Simulation summary

harmonic transition-state theory on r2SCAN+rVV10//rev-vdW-DF2 gives the reaction Ru(C6H6)(chd)* → Ru(C6H6)* + chd* on Al-terminated RuAl(100) precovered with 14.9 Al per nm² (1.61 nm² cell, chd: 1,3-cyclohexadiene) (remark: the same calculation in rev-vdW-DF2 missed its lab check on clean surfaces' barriers; the barrier may be too high, as the path starts above the reactants' lowest state; the layer is metastable; no saddle, and the path may rise further; may be too fast, as any rise to the separated fragments isn't counted) a log10(k1/s⁻¹), forward step, T = 200 °C of -20.3, a log10(k1/s⁻¹), forward step, T = 300 °C of -14.4, a log10(k1/s⁻¹), forward step, T = 400 °C of -10.3 and a reactive sticking coefficient at 300 °C (log10) of -24.9.
LAK on r2SCAN geometries predicts that a Ga atom (neighbours O at 1.81, 1.83 and 1.88 Å; H at 1.56 Å; nearest metal Ga at 2.78 Å; 1.56 Å from the defect) at interstitial H (charge -1; as H on metal; nearest metals Ga at 1.6 Å, Ga at 2.3 Å, Ga at 2.5 Å, Ga at 2.7 Å and Ga at 3.0 Å) in amorphous 2:3:1 indium-gallium-zinc oxide (remark: such values missed their lab check; a learned potential made the glass; usually not the lowest form at this charge) has a ⁷¹Ga quadrupolar coupling constant C_Q of -17.8 MHz and a η (EFG) of 0.56.
r2SCAN+rVV10 predicts that a shorted capacitor of tetragonal (P4mm) PbTiO3 (001) between Pt(001) electrodes (17 cation planes thick, ending in PbO, fcc Pt strained to fit the film, abrupt single-domain model, with Ba in place of all the outermost cations at its top interface) (remark: not checked against measurements; carriers spilled into the film in r2SCAN+rVV10, so barriers and fields reflect a pinned band edge, not the interface; such voltages were far off in lab checks, mostly with the wrong sign) has a built-in potential at zero displacement field (top minus bottom electron barrier) of -0.40 V.
RPBE on rescaled PBEsol geometries predicts that a freestanding [110]-oriented nanowire, 0.87 nm in diameter, of cubic Co (space group No. 225) (14 atoms per repeat, 300 K, current along the wire) (remark: not checked against measurements; a lower magnetic state may have been missed) has a G_ball of 10.6 G₀, a Sharvin conductance per unit cross section GSh/A of 1.31 ×10¹⁵ S/m², a ratio of ballistic conductance per cross-sectional area to that of the bulk of 0.824, a conductivity ratio σ/σ_bulk assuming equal, constant relaxation times of 0.958 and a majority-spin ballistic conductance fraction G_maj/(G_maj + G_min) of 47 %.
HSE06 predicts that Si_{Al}-Ga_{Al} in α-Al₂O₃ (charge 0, spin 1/2, about C3 symmetry, nucleus: Al with 6 O at 1.84 to 2.01 Å, 3.31 Å from the atom with the most spin, mean of 3 alike) (remark: this charge is never the stable one) has a ²⁷Al quadrupolar coupling constant of -5.20 MHz, a quadrupole asymmetry parameter of 0.30 and a ∫(ρ↑ − ρ↓) dV over the atom's Voronoi cell of 0.001 electrons.
HSE06-D3(BJ)//r2SCAN+rVV10 predicts that the reaction Zr(NMe3)* + 4 F* → Zr vacancy + ZrF4(NMe3)(g) at a top Zr atom (originally bonded to 6 F; already out on the surface, 6.4 Å from its lattice site) on fluorinated m-ZrO₂(-111) with 18.0 F/nm² (in a rebuilt form of the surface, 1.33 nm² cell) (remark: not checked against measurements; the surface has many rebuilt forms, and lower ones may exist; the surface is metastable, as it has a lower form) has an energy cost of releasing the etch product from the surface into the gas phase of 3.10 eV.
HSE06 predicts that a germanium vacancy close to the Ge(001)/SiO₂ interface (7.7 Å into the Ge from interface 1, at a site bonded to 4 Ge) (remark: one site in one model; this method missed its lab check) has a Fermi-contact term A_iso for Ge-73, atom of highest spin density, q = -1 of -130.7 MHz.
harmonic transition-state theory on optB88-vdW//rev-vdW-DF2 gives the reaction Al(CH3CH(CH2)CH3)3* → Al(CH3CH(CH2)CH3)2* + CH3CH(CH2)CH3* on Al/Sc-terminated Al3Sc(111) precovered with 2.0 Me-amd per nm² (2.03 nm² cell, Me-amd: N,N'-dimethylacetamidinate) (remark: the same calculation in rev-vdW-DF2 missed its lab check on clean surfaces' barriers; the layer rearranges into a higher form than its reference, and a lower one may exist; may be too fast, as any rise to the separated fragments isn't counted) a log10(k1/s⁻¹), forward step, T = 200 °C of 6.8, a log10(k1/s⁻¹), forward step, T = 300 °C of 7.7, a log10(k1/s⁻¹), forward step, T = 400 °C of 8.3 and a decadic logarithm of the reactive sticking coefficient at 300 °C in the absence of blocking by the layer of -3.3.
ωB97M-V/SMD//B3LYP-D4 with no outer waters gives the aqueous species Au(C₂H₃O₂)(OH)⁻ (linear, singlet, ligand bound by 1 carboxyl O; ligand, in any protonation state: acetate) a partial charge on Au from IAO population analysis of 0.46 e, a total IAO partial charge on acetate of -0.76 e, an IAO partial charge of the OH ligand of -0.70 e and an IAO charge on the most positive H of 0.378 e.
RPBE//rev-vdW-DF2 gives the reaction MoOCl4* → MoCl4* + O* on Si-terminated tetragonal MoSi2(112) precovered with 5.6 I per nm² (1.24 nm² cell) (remark: the barrier may be too high, as the path starts above the reactants' lowest state; the surface itself rearranges; the layer rearranges into a higher form than its reference, and a lower one may exist; the search may have missed a lower arrangement of the layer; it binds differently on the clean surface; the clean surface's value is doubtful) a ΔEa,app (covered − clean), with gas-phase reference states of 3.99 eV.
B3LYP-D4/C-PCM with 12 explicit outer waters predicts that aqueous [GeOF(OH)]²⁻ (trigonal pyramidal, singlet) has a mean Ge–F bond distance of 1.969 Å, a mean distance from germanium to its oxo oxygen atoms of 1.788 Å, an average germanium–hydroxide bond distance of 1.957 Å, a number of hydrogen bonds accepted from the solute by outer-shell water molecules of 0.00 and a number of hydrogen bonds donated to the solute by outer-shell water molecules of 6.
rev-vdW-DF2 predicts that the reaction Rh(acac)3* → Rh(CH3C(O)CHC(CH2)O)(acac)2* + H* on Rh(111) precovered with 3.2 C2H5 per nm² (1.57 nm² cell, acac: acetylacetonate) (remark: this method missed its lab check on clean surfaces' barriers; any barrier to entering the layer is left out) has an energy of the activated complex relative to the reactant in the gas phase of -1.14 eV.
PBEsol predicts that the band of the Si-O stretch of OH bonded to Si (mixed with the bend of OH bonded to Si; motion of the slab's own bonds; one mode per cell) at the reacting site before the step Hf-O-H* + Zr(NMe2)4 → Hf-O-Zr(NMe2)3* + HNMe2 (earlier: HfCl4 binds at O-H and loses Cl as HCl, then H2O replaces the grafted group's Cl with OH, releasing HCl (three times)) on (101) surface of α-cristobalite SiO₂ with 4.9 Q³ silanols/nm² (1.6 nm² cell) (remark: not checked against measurements) has an out-of-plane IR intensity per cell of 35 km/mol.
r2SCAN+rVV10 predicts that a bilayer of GaSe-type GaInS2 (S-In-Ga-S from the bottom) on PtSe2 in AbC BaaB stacking (sites lettered from the bottom, anions in capitals, strained to a common lattice) (remark: not checked against measurements) has an energy relative to AbC AccA stacking of -0.32 meV per unit cell, an interlayer spacing d (between the facing atomic planes) of 3.088 Å, an out-of-plane potential difference (top minus bottom, in vacuum) of 433.1 mV, a rigid-layer shear (C) mode frequency of 14.6 1/cm, an interlayer breathing mode frequency in the rigid-layer approximation of 26.0 1/cm and an electron transfer from the bottom layer to the top layer of -0.15 ×10¹² cm⁻².
DD-PBE0 on HSE06 geometries gives V_{O}-Ag_{Zn} in wurtzite OZn (space group No. 186) (charge +2, spin 1/2, about Cs symmetry, nucleus: Zn with 4 O at 1.95 to 2.00 Å, 3.07 Å from the atom with the most spin, mean of 2 alike) (remark: the isotropic part lacks core polarization) an isotropic part of the zinc-67 hyperfine coupling of -5.92 MHz and a ⁶⁷Zn anisotropic hyperfine constant b (A∥ = a + 2b) of 0.88 MHz.
HSE06 ΔSCF on r2SCAN+rVV10 geometries gives a surface Hf atom (bonded to 7 O; 1.5 Å below the adsorbate-free surface's top heavy atom) beside intact adsorbed WCl6 on hydroxylated m-HfO₂(-111) with terminal and bridging OH coverages of 2.3 and 2.3 nm⁻² (coverage 0.76 per nm²) (remark: its lab check passed, but had no case like this; at best metastable, as a reacted form is lower; a bond of the surface opens; less sure for a transition metal in a compound) a Hf 4f7/2 CLS relative to the substrate component of -0.29 eV.
r2SCAN with a full core hole gives an O atom (neighbours Ga at 1.90 Å (which has 4 O), Zn at 1.95 Å (4 O), In at 2.18 Å (5 O), In at 2.36 Å (6 O); 2.63 Å from the defect) at an O vacancy (charge 0; the missing O was bonded to 1 In, 1 Ga and 2 Zn; nearest metals Ga at 1.5 Å, Zn at 1.5 Å, In at 2.2 Å, Zn at 2.5 Å and Zn at 3.6 Å) in a-InGaZnO₄ cooled at a rate of 3 × 10¹² K/s (remark: such values missed their lab check; a learned potential made the glass) an O K-edge onset energy relative to that of the same atom in the defect-free cell of -0.33 eV and a shift in the center of gravity of the O K-edge absorption relative to the same atom without the defect of -0.18 eV.
r2SCAN+rVV10 predicts that a single Sb atom adsorbed on monolayer 1T-PtSe₂ (unreacted with the surface) (remark: this method missed its lab check; the intact adatom is only metastable) has an Eb = E_slab + E_atom − E_slab+atom of 0.62 eV.
r2SCAN+rVV10 gives a loss peak (mostly the Si-H stretch of SiH bonded to three Si) in the infrared difference spectrum (after less before, reacting groups only, field normal to the surface, 20 cm-1 line width) of the step SnH4(g) → SnH3* + H* (at two bonded surface atoms (bare Si and bare Si)) on Si(110) covered with hydrogen except at the reacting site (1.3 nm² cell) (remark: the product may have lower forms) a band position (harmonic approximation) of 2136 1/cm.
PBEsol on HSE06 geometries gives Si_{Ge}-S_{Ge} in Ge-I (at the measured lattice, charge +1, spin 1/2, about Cs symmetry, nucleus: Ge with 4 Ge at 2.44 to 2.45 Å, 6.09 Å from the atom with the most spin, mean of 2 alike) a ∫(ρ↑ − ρ↓) dV over the atom's Voronoi cell of 0.018 electrons.
DD-PBE0 on HSE06 geometries predicts that Mn on Ga's site next to Sn on Ga's site in wurtzite GaN (space group P63mc) (charge +1, spin 2, about C1 symmetry, nucleus: N with 2 Ga at 1.94 to 1.95 Å, 1 Sn at 2.02 Å and 1 Mn at 2.06 Å, 2.06 Å from the atom with the most spin) has an isotropic ¹⁴N hfcc of 5.30 MHz, a ¹⁴N dipolar HFCC A_dip (A∥ = A_iso + 2A_dip) of 0.81 MHz, an e²Qq/h (¹⁴N) of -1.57 MHz and a ∫(ρ↑ − ρ↓) dV over the atom's Voronoi cell of 0.085 electrons.
rev-vdW-DF2 on r2SCAN+rVV10 geometries predicts that a single nitrogen atom on a suspended graphene membrane with one six-membered ring removed and the 6 pore-rim atoms replaced by oxygen (remark: r2SCAN+rVV10 missed the one such barrier measured; bonds of the sheet break open; only between two bound sites, not for getting free; leaving the opening costs more; partly strain, at r2SCAN+rVV10's lattice constant) has an activation energy for crossing the sheet from the site where it lands of 0.39 eV and an energy barrier for crossing the sheet from the most stable site of 1.39 eV.
r2SCAN ΔSCF on HSE06 geometries gives an N atom (bonded to 4 Si at 1.73 to 1.93 Å; 5.0 Å from the defect's centre; 5.5 Å into the amorphous Si3N4 from the interface at the metal face (0001) of Al0.25Ga0.75N) at an N vacancy (charge +3; 3.7 Å into the amorphous Si3N4 from the interface at the N face (000-1) of Al0.25Ga0.75N) in a stack of Si3N4 on the polar faces of Al0.25Ga0.75N (remark: atoms' shifts narrowly missed their lab check; one small model of the interface; includes a wider rearrangement of the stack; atoms move off their sites; a bond of the stack has broken; includes this model's interface dipole) a N 1s CLS vs. the mean BE in the defect-free Al₀.₂₅Ga₀.₇₅N interior of 2.94 eV.
r2SCAN with HSE06 band edges predicts that a Re_{Al} center in monoclinic Al₃N₄Y (space group No. 8) (an ordered alloy, on the 2a site with 4 N neighbours at a mean 1.96 Å, in the growth that favours it most, with chemical potentials relative to the elements of 0 eV for Re and -2.23 eV for Al) (remark: the host itself is unstable; the chemical potentials are unsure; not checked against measurements) has a formation energy (charge +2, Fermi level at VBM) of -1.53 eV, a formation energy (charge +1, Fermi level at VBM) of 0.68 eV, a formation energy (charge 0, Fermi level at VBM) of 3.10 eV, a formation energy (charge -1, Fermi level at VBM) of 5.95 eV, a formation energy (charge -2, Fermi level at VBM) of 9.48 eV and a formation energy (charge -3, Fermi level at VBM) of 13.76 eV.